First-principles data

Task: estimate the HSE06 result for NiAs-type PtSn (space group No. 194) (+1.6% equibiaxial strain in (112̄0), other strain components zero).
Answer: computed band gap 0.00 eV
Experiment gives unstrained PtSn (B8_1, P63/mmc) a band gap of 0 eV (a metal, no gap).

Task: estimate the r2SCAN result for LuTaN₂O (space group No. 26) (remark: without LO-TO splitting).
Answer: highest zone-center phonon 931 cm⁻¹